Computed values

According to DFT (PBEsol), cubic Cs$_{2}$MnI$_{6}$ (Fm$\bar{3}$m) has a magnetic moment per atom of 0.34 μB/atom.
According to DFT (r2SCAN), a Br atom occupying a Mg lattice site (BrMg) in pyrite-type magnesium peroxide (1 in 8) has a total spin magnetic moment of the cell of 2.998 Bohr magnetons and a largest on-site spin moment of 1.066 Bohr magnetons.
At the DFT (r2SCAN) level, substitutional S on the Cl site (S_Cl) in monoclinic PbN3Cl (P21/m) (substitution level 1/6) shows an a-axis length of 5.411 Å, a lattice parameter b of 4.226 Å, a cell parameter along the c axis of 7.689 Å, an average bond length at the dopant site (16 nearest neighbors) of 3.280 Å and a ΔV/V (per-atom volumes) of 0.606 %.
According to DFT (PBEsol), tetragonal LaYSb (P4/nmm) has an elastic tensor component C$_{33}$ of 127.9 GPa, an elastic tensor component C$_{44}$ of 23.79 GPa, a polycrystalline Poisson's ratio ν (Hill average) of 0.278, a polycrystalline longitudinal sound velocity of 4.008 km/s, an aggregate shear-wave velocity V$_{S}$ of 2.223 km/s and a Θ$_{D}$ (elastic) of 237.2 K.